compound, system, method, remark, minimum Ge-Si distance between adsorbate Ge and surface Si [angstrom], minimum Cl-Ti distance between adsorbate Cl and surface Ti [angstrom]
GeCl₄ on the bare (001) surface of TiSi₂ in the C54 structure, "coverage 0.64 per nm², reacted: split into Ge (on Si) and 4 × Cl (on Ti), 4 Ge-Cl bonds opened", r2SCAN+rVV10, "the thin slab distorts; the surface is metastable, as it has a lower form", 2.48, 2.25